Calculated properties

CsTi2NTe2 in P4/mmm, No. 123
functional: r2SCAN+rVV10
mass density: 5.54 g/cm³
E_coh: 4.69 eV per atom
DOS(EF): 0.08 per eV per atom

half-Heusler LiCdSb
functional: DFT (r2SCAN)
mass density: 5.49 g/cm³
energy relative to competing phases: 80 meV atom⁻¹
E_coh: 2.13 eV per atom

Sr2PI in R-3m, No. 166
functional: r2SCAN+rVV10
mass density: 4.05 g/cm³
energy relative to competing phases: -75 meV atom⁻¹
E_coh: 3.90 eV per atom

LaPtSi in P-6m2, No. 187
functional: DFT (r2SCAN)
mass density: 8.93 g/cm³
energy relative to competing phases: 33 meV atom⁻¹
E_coh: 5.98 eV per atom
DOS(EF): 0.65 per eV per atom

LiScS2 in P-3m1, No. 164
functional: r2SCAN+rVV10
mass density: 2.70 g/cm³
energy relative to competing phases: 29 meV atom⁻¹
E_coh: 5.01 eV per atom

Cu2ZrIn in Fm-3m
functional: DFT (r2SCAN)
mass density: 8.49 g/cm³
energy relative to competing phases: -30 meV atom⁻¹
E_coh: 4.25 eV per atom
DOS(EF): 0.32 per eV per atom

Cd3Si6P8 in P4332, No. 212
functional: r2SCAN+rVV10
mass density: 3.45 g/cm³
E_coh: 3.81 eV per atom

wurtzite cuprous iodide
functional: r2SCAN+rVV10
mass density: 5.91 g/cm³
energy relative to competing phases: 28 meV atom⁻¹
E_coh: 2.96 eV per atom
experiment: CuI (F-43m): cohesive energy = 124.6 kcal/mol (298 K); CuI (marshite, F-43m): density = 5.6 g/cm³ (given as specific gravity)

LiAuZn2 in Fm-3m
functional: BEEF-vdW
mass density: 8.91 g/cm³
DOS(EF): 0.27 per eV per atom

LiYAu2P2 in P-3m1, No. 164
functional: DFT (r2SCAN)
mass density: 8.31 g/cm³
energy relative to competing phases: 102 meV atom⁻¹
E_coh: 4.04 eV per atom
DOS(EF): 0.08 per eV per atom

Pd9In2Sn in P4/mmm, No. 123
functional: DFT (r2SCAN)
mass density: 11.30 g/cm³
energy relative to competing phases: 22 meV atom⁻¹
E_coh: 4.23 eV per atom
DOS(EF): 0.67 per eV per atom

HfSeS in F-43m
functional: r2SCAN+rVV10
mass density: 6.65 g/cm³
energy relative to competing phases: 14 meV atom⁻¹
E_coh: 5.82 eV per atom

SrPd9P5 in P63/mmc, No. 194
functional: DFT (r2SCAN)
mass density: 7.86 g/cm³
energy relative to competing phases: 61 meV atom⁻¹
E_coh: 4.29 eV per atom
DOS(EF): 0.47 per eV per atom

vanadium beryllide in I4/mmm, No. 139
functional: DFT (r2SCAN)
mass density: 2.45 g/cm³
energy relative to competing phases: -13 meV atom⁻¹
E_coh: 3.98 eV per atom
DOS(EF): 0.14 per eV per atom
experiment: density = 2.35 g/cm³ (specific gravity)

antimony(III) fluoride in C2221, No. 20
functional: r2SCAN+rVV10
mass density: 4.50 g/cm³
energy relative to competing phases: 23 meV atom⁻¹
E_coh: 3.85 eV per atom
experiment: SbF3 (Ama2): cohesive energy = 3.66 eV per atom (heats of formation); SbF3 (orthorhombic, Ama2): density = 4.379 g/cm³ (294 K)

Sc3Be8Si2P6 in P-3m1
functional: DFT (r2SCAN)
mass density: 2.60 g/cm³
energy relative to competing phases: 106 meV atom⁻¹
E_coh: 4.37 eV per atom
DOS(EF): 0.15 per eV per atom

Rb2ScOF3 in Immm, No. 71
functional: DFT (r2SCAN)
mass density: 3.98 g/cm³
E_coh: 4.94 eV per atom

MgZrGa2 in P4/mmm, No. 123
functional: DFT (r2SCAN)
mass density: 5.83 g/cm³
E_coh: 3.73 eV per atom
DOS(EF): 0.337 per eV per atom

potassium trifluorostannate(II) in R3c, No. 161
functional: rev-vdW-DF2
mass density: 3.68 g/cm³
energy relative to competing phases: 32 meV atom⁻¹

Cs2Rh2AuBi2 in I4/mmm
functional: DFT (r2SCAN)
mass density: 8.03 g/cm³
energy relative to competing phases: 35 meV atom⁻¹
E_coh: 3.23 eV per atom
DOS(EF): 0.24 per eV per atom

LiCl in P63/mmc
functional: DFT (r2SCAN)
mass density: 1.79 g/cm³
energy relative to competing phases: 19 meV atom⁻¹
E_coh: 3.49 eV per atom
experiment: LiCl (NaCl structure, Fm-3m): cohesive energy = 3.42 eV per atom; LiCl (rock salt, Fm-3m): density = 2.068 g/cm³ (295 K, X-ray density)

ScRuGe in P-62m, No. 189
functional: DFT (r2SCAN)
mass density: 7.51 g/cm³
energy relative to competing phases: -119 meV atom⁻¹
E_coh: 5.58 eV per atom
DOS(EF): 0.28 per eV per atom

sodium perrhenate in I41/amd, No. 141
functional: DFT (r2SCAN)
mass density: 4.92 g/cm³
E_coh: 5.29 eV per atom
experiment: NaReO4 (I41/a): density = 5.39 g/cm³ (298 K)

BaSb2O4 in P21/m
functional: DFT (r2SCAN)
mass density: 4.94 g/cm³
energy relative to competing phases: -5 meV atom⁻¹
E_coh: 4.63 eV per atom

LiPd2In in I4/mmm, No. 139
functional: DFT (r2SCAN)
mass density: 8.96 g/cm³
energy relative to competing phases: -60 meV atom⁻¹
E_coh: 3.68 eV per atom
DOS(EF): 0.23 per eV per atom

CaC2-type barium peroxide
functional: DFT-PBEsol
mass density: 5.85 g/cm³
experiment: density = 5.43 g/cm³ (tetragonal)

ordered In0.2Ga0.4Al0.4Sb in R3m, No. 160
functional: r2SCAN+rVV10
mass density: 5.08 g/cm³
energy relative to competing phases: 15 meV atom⁻¹
E_coh: 3.22 eV per atom

Cs2KRhF6 in Fm-3m, No. 225
functional: r2SCAN+rVV10
mass density: 4.78 g/cm³
energy relative to competing phases: -49 meV atom⁻¹
E_coh: 4.07 eV per atom
experiment: density = 4.59 g/cm³ (elpasolite, powder)

Cs2AuCdSb in P63/mmc, No. 194
functional: DFT (r2SCAN)
mass density: 5.37 g/cm³
energy relative to competing phases: 79 meV atom⁻¹
E_coh: 2.12 eV per atom

KBrCl2 in Pa-3, No. 205
functional: r2SCAN+rVV10
mass density: 2.70 g/cm³
energy relative to competing phases: -45 meV atom⁻¹
E_coh: 2.51 eV per atom

InPS4 in Pc, No. 7
functional: r2SCAN+rVV10
mass density: 3.18 g/cm³
energy relative to competing phases: 15 meV atom⁻¹
E_coh: 3.56 eV per atom
experiment: InPS4 (tetragonal, I-4): density = 3.16 g/cm³

KSrHg2 in P4/mmm
functional: DFT (r2SCAN)
mass density: 6.45 g/cm³
energy relative to competing phases: 67 meV atom⁻¹
E_coh: 1.25 eV per atom
DOS(EF): 0.93 per eV per atom